First-principles data

Calculations on a pair made of niobium at the hafnium position and interstitial hydrogen in monoclinic HfO₂ [P2₁/c] (charge-state-specific ground-state geometry) with HSE06 (remark: the supercell may bias an open shell's anisotropy; not checked against measurements) yield a lowest eigenvalue of the elastic dipole tensor in charge state -1, with the Fermi level at the VBM (positive for lattice expansion) of -4.5 eV, a middle principal elastic dipole moment at charge -1, Fermi level at VBM (sign convention: positive expands the crystal) of 2.5 eV and a maximum principal elastic dipole, charge -1, EF − E_VBM = 0 (positive for expansion) of 5.9 eV.
With HSE06, we obtain for a pair made of a substitutional tin atom and a substitutional tellurium atom in Si (charge-state-specific ground-state geometry) a lowest eigenvalue of the elastic dipole tensor in charge state +1, with the Fermi level at the VBM (positive for lattice expansion) of 11.2 eV, a middle principal elastic dipole moment at charge +1, Fermi level at VBM (sign convention: positive expands the crystal) of 15.7 eV and a maximum principal elastic dipole, charge +1, EF − E_VBM = 0 (positive for expansion) of 15.7 eV.
Calculations on a pair made of magnesium at the silicon position and a carbon self-interstitial in 4H-SiC (charge-state-specific ground-state geometry) with DD-r2SCAN (remark: not checked against measurements) yield a lowest eigenvalue of the elastic dipole tensor in charge state -1, with the Fermi level at the VBM (positive for lattice expansion) of 15.1 eV, a middle principal elastic dipole moment at charge -1, Fermi level at VBM (sign convention: positive expands the crystal) of 23.4 eV and a maximum principal elastic dipole, charge -1, EF − E_VBM = 0 (positive for expansion) of 39.7 eV.
With DD-r2SCAN, we obtain for a pair made of tin at the gallium position and a gallium-site vacancy in GaAs (charge-state-specific ground-state geometry) a lowest eigenvalue of the elastic dipole tensor in charge state -1, with the Fermi level at the VBM (positive for lattice expansion) of -5.5 eV, a middle principal elastic dipole moment at charge -1, Fermi level at VBM (sign convention: positive expands the crystal) of -0.1 eV and a maximum principal elastic dipole, charge -1, EF − E_VBM = 0 (positive for expansion) of 0.8 eV.
With HSE06, we obtain for a pair made of titanium at the hafnium position and an oxygen-site vacancy in hafnon (HfSiO₄) (charge-state-specific ground-state geometry) (remark: not checked against measurements) a lowest eigenvalue of the elastic dipole tensor in charge state +2, with the Fermi level at the VBM (positive for lattice expansion) of -14.7 eV, a middle principal elastic dipole moment at charge +2, Fermi level at VBM (sign convention: positive expands the crystal) of -5.9 eV and a maximum principal elastic dipole, charge +2, EF − E_VBM = 0 (positive for expansion) of 6.5 eV.
With HSE06, we obtain for a pair made of lanthanum at the aluminum position and an oxygen-site vacancy in alpha-Al₂O₃ (charge-state-specific ground-state geometry) (remark: not checked against measurements) a minimum principal component of the elastic dipole tensor for q = 0 (positive = expansive) of 14.1 eV, an intermediate principal elastic dipole component, charge 0 (sign convention: positive = expansive) of 27.5 eV and a largest principal value of the elastic dipole tensor in charge state 0 (positive for lattice expansion) of 28.1 eV.
Calculations on a pair made of germanium at the aluminum position and magnesium at the aluminum position in AlN (charge-state-specific ground-state geometry) with DD-r2SCAN (remark: the pair may not be bound; not checked against measurements) yield a lowest eigenvalue of the elastic dipole tensor in charge state -2, with the Fermi level at the VBM (positive for lattice expansion) of 13.9 eV, a middle principal elastic dipole moment at charge -2, Fermi level at VBM (sign convention: positive expands the crystal) of 22.9 eV and a maximum principal elastic dipole, charge -2, EF − E_VBM = 0 (positive for expansion) of 23.5 eV.
Calculations on F on O's site next to Ge on Y's site in cubic Y2O3 [Ia-3] (in its lowest form at each charge) with DD-r2SCAN (remark: the supercell may bias an open shell's anisotropy; not checked against measurements) yield a lowest eigenvalue of the elastic dipole tensor in charge state -1, with the Fermi level at the VBM (positive for lattice expansion) of 2.5 eV, a middle principal elastic dipole moment at charge -1, Fermi level at VBM (sign convention: positive expands the crystal) of 8.3 eV and a maximum principal elastic dipole, charge -1, EF − E_VBM = 0 (positive for expansion) of 10.1 eV.